First-principles data

| compound | symmetry | theory | volume-specific absorption cross-section σ_abs/V of a small sphere in H₂O (400–700 nm) [μm²/μm³] | volume-specific absorption cross-section σ_abs/V of a small sphere in H₂O (700–1350 nm) [μm²/μm³] |
|---|---|---|---|---|
| SbTe | Imm2 | r2SCAN+rVV10 | 9.4 | 2.3 |
| IrInGa2 | Cmcm | r2SCAN | 13 | 4.7 |
| Y2RuAuC | P4/mmm | r2SCAN | 20 | 7.9 |
| WBe12 | I4/mmm | r2SCAN | 16 | 4.7 |
| MgAg8Ga4 | C2/m | r2SCAN | 15 | 2.7 |
| MgNi4In | F-43m | r2SCAN | 26 | 4.1 |
| Zr6Cu7Zn16 | Fm-3m | r2SCAN | 18 | 4.4 |
| CaYCuAg | F-43m | r2SCAN | 37 | 8.3 |
| antiperovskite Y3AlC | - | r2SCAN | 12 | 4.9 |
| AgGe5Te6 | C2/m | r2SCAN+rVV10 | 7.2 | 1.9 |
| Ba2CaSn6 | P-3m1 | r2SCAN | 13 | 4.8 |
| MgAu5Te | P4/mmm | r2SCAN | 21 | 3.9 |
| NiPd3Sb8 | R-3 | r2SCAN | 9.5 | 2.8 |
| Ca3Y3Ge4 | Amm2 | r2SCAN | 14 | 4.5 |
| HfGa2Al8 | Immm | r2SCAN | 8.2 | 2.8 |
| Ba2Ni4Ga3Sn | P-4m2 | r2SCAN | 25 | 5.5 |